Simulation summary

Within r²SCAN+D3(BJ), orthorhombic Br₄O₄Sc₃V [Fmm2] (remark: without LO-TO splitting) is found to have a highest zone-center phonon frequency of 660 cm-1. Within AM05, monoclinic Zn₂GaAl intermetallic [C2/m] (at 12 gigapascals) is found to have a density of states within about 0.2 eV of the Fermi level of 0.281 states/eV per atom and a mean Fermi velocity of 13.84 10⁵ m/s. rhombohedral lutetium copper oxide LuCuO₂ [R3̄m] (+1% biaxial strain parallel to (101̄0)) was studied in BLYP, where its volume equals 15.7 Å³/atom. Within r2SCAN meta-GGA, tetragonal NbPt intermetallic [P4/mmm] is found to have a density of states within about 0.2 eV of the Fermi level of 0.571 states/eV per atom and a mean Fermi velocity of 6.382 10⁵ m/s. Within DFT (PBEsol), rhombohedral indium scandium oxide InScO₃ [R3c] (remark: without LO-TO splitting) is found to have a highest zone-center phonon frequency of 624 cm-1. orthorhombic cesium rubidium lithium chloride CsRbLi₂Cl₄ [Amm2] was studied in DFT (PBEsol), where its mean electron effective mass equals 0.43 m_e. TiHfZn4 [F-43m] was studied in DFT (PBEsol), where its density of states within about 0.2 eV of the Fermi level equals 0.720 states/eV per atom, its spin polarisation near the Fermi level equals -26.43 % and its largest spin moment on one atom equals 1.102 μB. hexagonal strontium copper antimonide SrCuSb [P6̄m2] (using the SrPtSb cell parameters) was studied in TM, where its density of states within about 0.2 eV of the Fermi level equals 0.241 states/eV per atom and its mean Fermi velocity equals 3.613 10⁵ m/s. Cu2HgSnSSe3 [Cm] was studied in r2SCAN meta-GGA, where its density equals 6.237 g/cm³, its mean distance to the nearest neighbour equals 2.399 Å, its lattice constant a equals 8.186 Å, its lattice constant b equals 8.200 Å, its lattice constant c equals 6.979 Å and its β of the conventional cell equals 125.6 °. Within DFT (PBEsol), tetragonal In₃NaP₂S₂ [P4̄m2] is found to have a bulk modulus of 47 GPa. Within rVV10, trigonal HfPtSe₃Te [P3m1] (-0.75% biaxial strain parallel to (0001)) is found to have a calculated band gap of 0.00 eV. Within DFT (PBEsol), CsGaSbH [P3m1] is found to have a volume of 27.3 Å³/atom. Within r2SCAN meta-GGA, tetragonal SrCaLa₂Rh intermetallic [P4/mmm] is found to have a volume of 38.0 Å³/atom. rhombohedral AsBaBrSr [R3m] was studied in DFT (PBEsol) (remark: doubtful), where its static dielectric constant equals 14.1. Within DFT (PBEsol), orthorhombic Cd₂MgS₂Te [Imm2] is found to have a shear modulus (Hill average) of 15.81 GPa, a Young's modulus (Hill average) of 43.06 GPa, a Poisson's ratio (Hill average) of 0.361, a longitudinal speed of sound in a polycrystal of 4.012 km/s and a transverse speed of sound in a polycrystal of 1.869 km/s. As measured, RhSb (Pnma) has a density of 10.27 g/cm³ (X-ray). RhSb [P213] was studied in r2SCAN meta-GGA, where its density equals 10.03 g/cm³, its mean distance to the nearest neighbour equals 2.720 Å, its lattice constant a equals 5.300 Å and its mean distance from the Sb site to its 13 nearest neighbours equals 3.091 Å.